First-principles data

compound	method	energy depth of the first captured electron [eV]	first-electron lattice relaxation energy E$_{rel}$ [eV]
fourfold vacancy beside Ti and Sc in HfO2 at Δμ(O) = −4.15 eV	VASP (PBEsol, Makov-Payne)	1.38	0.911